Simulation summary

Crystal	Symmetry	Functional	Volume [Å³/atom]
Na₈O₁₀P₂	P1̄, #2	DFT-r2SCAN	13
Zn₃Pd₂Ir	Cmmm, #65	DFT-r2SCAN	14
Bi₂PtNi	Pmma, #51	DFT-r2SCAN	21
AlNi₆Mn	Fm3̄m, #225	DFT-r2SCAN	11